{"compound": "K2MgSnSe4", "space_group": "I-42m", "method": "r2SCAN+rVV10", "electron density of states mass [m_e]": 0.43, "effective density of conduction states at 300 K [per cm³]": 7.1e+18, "distance to the next conduction band [eV]": 2.28, "hole mass [m_e]": 0.98, "hole density of states mass [m_e]": 3.0, "effective density of valence states at 300 K [per cm³]": 1.3e+20}
{"compound": "triclinic BaGa2GeS6", "space_group": "P1, triclinic", "method": "r²SCAN", "electron density of states mass [m_e]": 3.4, "effective density of conduction states at 300 K [per cm³]": 1.6e+20, "distance to the next conduction band [eV]": 0.16, "hole mass [m_e]": 1.7, "hole density of states mass [m_e]": 4.4, "effective density of valence states at 300 K [per cm³]": 2.3e+20}
{"compound": "monoclinic C12H8CoN4", "space_group": "C2/c, monoclinic", "method": "r2SCAN+rVV10", "electron density of states mass [m_e]": 9.1, "effective density of conduction states at 300 K [per cm³]": 6.8e+20, "distance to the next conduction band of its spin [eV]": 0.14, "hole mass [m_e]": 2.4, "hole density of states mass [m_e]": 4.0, "effective density of valence states at 300 K [per cm³]": 2e+20}
{"compound": "NaMgAuTe2", "space_group": "P2/c", "method": "r2SCAN+rVV10", "electron density of states mass [m_e]": 1.0, "effective density of conduction states at 300 K [per cm³]": 2.5e+19, "distance to the next conduction band [eV]": 0.60, "hole mass [m_e]": 0.61, "hole density of states mass [m_e]": 0.68, "effective density of valence states at 300 K [per cm³]": 1.4e+19}
{"compound": "trigonal Li2Na2O6Os", "space_group": "P-31m, trigonal", "method": "r²SCAN", "electron density of states mass [m_e]": 2.2, "effective density of conduction states at 300 K [per cm³]": 8.2e+19, "distance to the next conduction band [eV]": 0.35, "hole mass [m_e]": 4.8, "hole density of states mass [m_e]": 12, "effective density of valence states at 300 K [per cm³]": 1.1e+21}
{"compound": "orthorhombic Bi4Cu4S9", "space_group": "Pnma, orthorhombic", "method": "r²SCAN", "electron density of states mass [m_e]": 1.2, "effective density of conduction states at 300 K [per cm³]": 3.2e+19, "distance to the next conduction band [eV]": 0.00, "hole mass [m_e]": 0.88, "hole density of states mass [m_e]": 2.0, "effective density of valence states at 300 K [per cm³]": 6.9e+19}
{"compound": "Ca2PbCl6", "space_group": "P-31m", "method": "r2SCAN+rVV10", "electron density of states mass [m_e]": 4.1, "effective density of conduction states at 300 K [per cm³]": 2.1e+20, "distance to the next conduction band [eV]": 0.00, "hole mass [m_e]": 0.86, "hole density of states mass [m_e]": 0.81, "effective density of valence states at 300 K [per cm³]": 1.8e+19}
{"compound": "rhombohedral AsOYZn", "space_group": "R-3m, rhombohedral", "method": "r²SCAN", "electron density of states mass [m_e]": 1.5, "effective density of conduction states at 300 K [per cm³]": 4.8e+19, "distance to the next conduction band [eV]": 0.63, "hole mass [m_e]": 0.44, "hole density of states mass [m_e]": 1.1, "effective density of valence states at 300 K [per cm³]": 3e+19}
{"compound": "trigonal BaCaCdCl6", "space_group": "P-31c, trigonal", "method": "r2SCAN+rVV10", "electron density of states mass [m_e]": 0.62, "effective density of conduction states at 300 K [per cm³]": 1.2e+19, "distance to the next conduction band [eV]": 0.28, "hole mass [m_e]": 12, "hole density of states mass [m_e]": 16, "effective density of valence states at 300 K [per cm³]": 1.5e+21}
{"compound": "Ba3CeMgS6", "space_group": "R-3c", "method": "r2SCAN+rVV10", "electron density of states mass [m_e]": 36, "effective density of conduction states at 300 K [per cm³]": 5.5e+21, "distance to the next conduction band [eV]": 0.00, "hole mass [m_e]": 1.9, "hole density of states mass [m_e]": 5.9, "effective density of valence states at 300 K [per cm³]": 3.6e+20}
{"compound": "trigonal CaInP", "space_group": "P3m1, trigonal", "method": "r2SCAN+rVV10", "electron density of states mass [m_e]": 1.3, "effective density of conduction states at 300 K [per cm³]": 3.8e+19, "distance to the next conduction band [eV]": 0.54, "hole mass [m_e]": 0.33, "hole density of states mass [m_e]": 0.52, "effective density of valence states at 300 K [per cm³]": 9.5e+18}
{"compound": "rhombohedral AsCuNi2O6", "space_group": "R3, rhombohedral", "method": "r2SCAN+U", "electron density of states mass [m_e]": 20, "effective density of conduction states at 300 K [per cm³]": 2.2e+21, "distance to the next conduction band of its spin [eV]": 0.15, "hole mass [m_e]": 8.7, "hole density of states mass [m_e]": 16, "effective density of valence states at 300 K [per cm³]": 1.6e+21}
{"compound": "monoclinic BiK2LaS4", "space_group": "P2/m, monoclinic", "method": "r2SCAN+rVV10", "electron density of states mass [m_e]": 0.76, "effective density of conduction states at 300 K [per cm³]": 1.7e+19, "distance to the next conduction band [eV]": 0.62, "hole mass [m_e]": 1.3, "hole density of states mass [m_e]": 4.1, "effective density of valence states at 300 K [per cm³]": 2e+20}
{"compound": "monoclinic CeCs2S4Sn", "space_group": "P2/m, monoclinic", "method": "r2SCAN+rVV10", "electron density of states mass [m_e]": 21, "effective density of conduction states at 300 K [per cm³]": 2.3e+21, "distance to the next conduction band [eV]": 0.00, "hole mass [m_e]": 1.1, "hole density of states mass [m_e]": 2.1, "effective density of valence states at 300 K [per cm³]": 7.4e+19}
{"compound": "tetragonal CaLi2Se4Si", "space_group": "I-42m, tetragonal", "method": "r²SCAN", "electron density of states mass [m_e]": 0.42, "effective density of conduction states at 300 K [per cm³]": 6.8e+18, "distance to the next conduction band [eV]": 1.46, "hole mass [m_e]": 0.63, "hole density of states mass [m_e]": 0.64, "effective density of valence states at 300 K [per cm³]": 1.3e+19}
{"compound": "BaLa7Mg5Nb3O24", "space_group": "P1", "method": "r²SCAN", "electron density of states mass [m_e]": 10, "effective density of conduction states at 300 K [per cm³]": 7.9e+20, "distance to the next conduction band [eV]": 0.02, "hole mass [m_e]": 2.8, "hole density of states mass [m_e]": 5.3, "effective density of valence states at 300 K [per cm³]": 3e+20}
{"compound": "Ba2MnO4", "space_group": "Pnma", "method": "r2SCAN+U", "electron density of states mass [m_e]": 5.8, "effective density of conduction states at 300 K [per cm³]": 3.5e+20, "distance to the next conduction band of its spin [eV]": 0.00, "hole mass [m_e]": 21, "hole density of states mass [m_e]": 15, "effective density of valence states at 300 K [per cm³]": 1.5e+21}
{"compound": "monoclinic AuNa3O6Zn2", "space_group": "C2/m, monoclinic", "method": "r²SCAN", "electron density of states mass [m_e]": 6.1, "effective density of conduction states at 300 K [per cm³]": 3.8e+20, "distance to the next conduction band [eV]": 0.15, "hole mass [m_e]": 2.8, "hole density of states mass [m_e]": 5.1, "effective density of valence states at 300 K [per cm³]": 2.9e+20}
{"compound": "hexagonal AmH3O3", "space_group": "P6_3/m, hexagonal", "method": "r²SCAN", "electron density of states mass [m_e]": 27, "effective density of conduction states at 300 K [per cm³]": 3.6e+21, "distance to the next conduction band of its spin [eV]": 0.00, "hole mass [m_e]": 28, "hole density of states mass [m_e]": 20, "effective density of valence states at 300 K [per cm³]": 2.2e+21}
{"compound": "tetragonal As2O2Sr2Zn3", "space_group": "I4/mmm, tetragonal", "method": "r²SCAN", "electron density of states mass [m_e]": 0.35, "effective density of conduction states at 300 K [per cm³]": 5.2e+18, "distance to the next conduction band [eV]": 0.29, "hole mass [m_e]": 0.47, "hole density of states mass [m_e]": 2.3, "effective density of valence states at 300 K [per cm³]": 8.5e+19}
{"compound": "rhombohedral Ce3S8ScTl4", "space_group": "R-3m, rhombohedral", "method": "r2SCAN+rVV10", "electron density of states mass [m_e]": 1.9, "effective density of conduction states at 300 K [per cm³]": 6.4e+19, "distance to the next conduction band of its spin [eV]": 0.02, "distance to the conduction bottom of the other spin [eV]": 0.11, "hole density of states mass [m_e]": 18, "effective density of valence states at 300 K [per cm³]": 2e+21}
{"compound": "orthorhombic AgNO2", "space_group": "Imm2, orthorhombic", "method": "r2SCAN+rVV10", "electron density of states mass [m_e]": 3.4, "effective density of conduction states at 300 K [per cm³]": 1.6e+20, "distance to the next conduction band [eV]": 3.70, "hole mass [m_e]": 1.7, "hole density of states mass [m_e]": 3.1, "effective density of valence states at 300 K [per cm³]": 1.3e+20}
{"compound": "rhombohedral ErKS2", "space_group": "R-3m, rhombohedral", "method": "r2SCAN+rVV10", "electron density of states mass [m_e]": 1.4, "effective density of conduction states at 300 K [per cm³]": 4e+19, "distance to the next conduction band [eV]": 2.67, "hole mass [m_e]": 0.83, "hole density of states mass [m_e]": 1.6, "effective density of valence states at 300 K [per cm³]": 5.3e+19}
{"compound": "monoclinic CoGaO6Te", "space_group": "C2/c, monoclinic", "method": "r2SCAN+U", "electron density of states mass [m_e]": 8.4, "effective density of conduction states at 300 K [per cm³]": 6.1e+20, "distance to the next conduction band of its spin [eV]": 0.38, "hole mass [m_e]": 4.5, "hole density of states mass [m_e]": 8.1, "effective density of valence states at 300 K [per cm³]": 5.7e+20}
{"compound": "monoclinic Br3CTh2", "space_group": "C2/m, monoclinic", "method": "r2SCAN+rVV10", "electron density of states mass [m_e]": 2.2, "effective density of conduction states at 300 K [per cm³]": 8.2e+19, "distance to the next conduction band [eV]": 0.35, "hole mass [m_e]": 1.7, "hole density of states mass [m_e]": 6.1, "effective density of valence states at 300 K [per cm³]": 3.8e+20}
{"compound": "monoclinic CaO6V2", "space_group": "C2/m, monoclinic", "method": "r²SCAN", "electron density of states mass [m_e]": 5.8, "effective density of conduction states at 300 K [per cm³]": 3.5e+20, "distance to the next conduction band [eV]": 0.10, "hole mass [m_e]": 3.0, "hole density of states mass [m_e]": 9.3, "effective density of valence states at 300 K [per cm³]": 7.1e+20}
{"compound": "Rb2K2CdAs2", "space_group": "R-3m", "method": "r2SCAN+rVV10", "electron density of states mass [m_e]": 0.26, "effective density of conduction states at 300 K [per cm³]": 3.2e+18, "distance to the next conduction band [eV]": 1.89, "hole mass [m_e]": 2.5, "hole density of states mass [m_e]": 4.9, "effective density of valence states at 300 K [per cm³]": 2.7e+20}
{"compound": "AgCuF4", "space_group": "I4/mcm", "method": "r²SCAN", "electron density of states mass [m_e]": 4.2, "effective density of conduction states at 300 K [per cm³]": 2.1e+20, "distance to the next conduction band [eV]": 0.00, "hole mass [m_e]": 4.2, "hole density of states mass [m_e]": 6.8, "effective density of valence states at 300 K [per cm³]": 4.4e+20}
{"compound": "trigonal K2O6Sb2Th", "space_group": "P-3m1, trigonal", "method": "r2SCAN+rVV10", "electron density of states mass [m_e]": 1.6, "effective density of conduction states at 300 K [per cm³]": 5.3e+19, "distance to the next conduction band [eV]": 0.81, "hole mass [m_e]": 2.6, "hole density of states mass [m_e]": 7.1, "effective density of valence states at 300 K [per cm³]": 4.8e+20}
{"compound": "triclinic C9H7I2Mo", "space_group": "P-1, triclinic", "method": "r2SCAN+rVV10", "electron density of states mass [m_e]": 2.3, "effective density of conduction states at 300 K [per cm³]": 8.6e+19, "distance to the next conduction band [eV]": 0.09, "hole mass [m_e]": 5.8, "hole density of states mass [m_e]": 6.6, "effective density of valence states at 300 K [per cm³]": 4.3e+20}
{"compound": "orthorhombic LiPaPbS4", "space_group": "Imma, orthorhombic", "method": "r2SCAN+rVV10", "electron density of states mass [m_e]": 8.2, "effective density of conduction states at 300 K [per cm³]": 5.9e+20, "distance to the next conduction band [eV]": 0.06, "hole mass [m_e]": 1.1, "hole density of states mass [m_e]": 4.8, "effective density of valence states at 300 K [per cm³]": 2.6e+20}
{"compound": "rhombohedral Ba4MgO12Re2", "space_group": "R3m, rhombohedral", "method": "r²SCAN", "electron density of states mass [m_e]": 5.3, "effective density of conduction states at 300 K [per cm³]": 3.1e+20, "distance to the next conduction band [eV]": 0.03, "hole mass [m_e]": 5.4, "hole density of states mass [m_e]": 4.5, "effective density of valence states at 300 K [per cm³]": 2.4e+20}